Simulation summary

Crystal, Case, Method, Remark, ²⁷Al isotropic hyperfine coupling constant [MHz], ²⁷Al anisotropic hyperfine constant b (A∥ = a + 2b) [MHz]
corundum (Al2O3), "Hf_Al–Va_Al, charge -1, spin 1/2, about C1 symmetry, nucleus: Al with 6 O at 1.85 to 1.94 Å, 1.89 Å from the atom with the most spin", DD-PBE0 on HSE06 geometries, the isotropic part lacks core polarization, -20.0, 1.14